[LAK on r2SCAN geometries] amorphous InGaZnO4 (cooled at 270 K/ps), In atom (bonded to 5 O at 2.14 to 2.20 Å), defect-free, quenched sample 2 (remark: such values missed their lab check, which had only other elements; a learned potential made the glass): ¹¹⁵In nuclear quadrupole coupling constant (C_Q) = 293 MHz